When ordered Ge0.5Si0.5O2 [P21/c] (-1% uniaxial strain parallel to [001]) is calculated with PBEsol, the mean electron mass is 0.35 electron masses.
When a two-dimensional crystal of ordered MoSe0.5S1.5 (uniaxial ε = +1.2% along the shortest lattice translation) is calculated with GLLB-SC, the mean electron mass is 0.46 electron masses.
When SnMoO5 [P21/m] (biaxial ε∥ = +0.8%, (001) plane) is calculated with rev-vdW-DF2 (remark: doubtful: the k-points may have missed a band edge, or a crossing of bands), the mean electron mass is 3.18 electron masses.
We ran PBE on CsCdF2I [Pmmm] and found that its mean electron mass is 0.37 electron masses.
When ordered KCl0.25Br0.75 [Cmmm] is calculated with PBE, the mean electron mass is 0.36 electron masses.
When ordered In0.2Ga0.8P [Imm2] (+4.5% uniaxial strain parallel to [100]) is calculated with WC, the mean electron mass is 0.07 electron masses.
When AuBiCl4 [C2/m] is calculated with PBE+D3(BJ), the mean electron mass is 0.72 electron masses.
We ran PBEsol on Na2Zn2CSe [P4mm] (-1.5% uniaxial strain parallel to [110]) and found that its mean electron mass is 0.11 electron masses.
When HfGeSi2O8 [Pmm2] is calculated with rVV10, the mean electron mass is 0.40 electron masses.
We ran optB88-vdW on Ba2ZrTiO6 [P4/mmm] (biaxial ε∥ = -1.5%, (001) plane) and found that its mean electron mass is 0.64 electron masses.
When ScGa2Al2N5 [R3m] is calculated with PBEsol, the mean electron mass is 0.24 electron masses.
In the lab, unstrained ZnTe (cubic, F-43m) shows an electron mass of 0.122 m_e. We ran PBEsol+D3 on zinc blende ZnTe (biaxial ε∥ = +3.6%, (001) plane) and found that its mean electron mass is 0.06 electron masses.
When MnSe2O6 [P21/c] (+3% uniaxial strain parallel to [001]) is calculated with LAK (remark: doubtful), the mean electron mass is 1.14 electron masses.
When Na5InSe2S2 [P21] is calculated with PBEsol, the mean electron mass is 0.23 electron masses.
When SiGeN2O [P21] (biaxial ε∥ = +2%, (100) plane) is calculated with PBEsol, the mean electron mass is 0.41 electron masses.
When NaAgCuF4 [Pc] is calculated with PBEsol+U (remark: doubtful), the mean electron mass is 2.92 electron masses.
When ordered InSe0.625S0.375 [Cm] is calculated with r2SCAN+D3(BJ), the mean electron mass is 0.14 electron masses.
We ran PBE on Li2TaNbO6 [R-3] and found that its mean electron mass is 0.63 electron masses.
When Ba2SrTi3O9 [Cmmm] (+0.8% uniaxial strain parallel to [100]) is calculated with PBEsol (remark: doubtful: the result may have an error that comes from the set-up or the analysis), the mean electron mass is 0.57 electron masses.
When Ba2ZrPbO6 [Fm-3m] (biaxial ε∥ = +1.5%, (111) plane) is calculated with PBEsol, the mean electron mass is 0.37 electron masses.
We ran PBE+D3(BJ) on InGa2Al2As5 [I-4m2] (+3% biaxial strain in the (001) plane, other dimensions held) (remark: doubtful: the gap is so narrow that the bands may be inverted) and found that its mean electron mass is 0.03 electron masses.
When scheelite-type PbWO4 [I41/a] (P = 6 GPa) is calculated with mBJ, the mean electron mass is 1.36 electron masses.
We ran WC on a two-dimensional crystal of GeS and found that its mean electron mass is 0.17 electron masses.
When NaAsNBr [R3m] is calculated with PBEsol, the mean electron mass is 0.52 electron masses.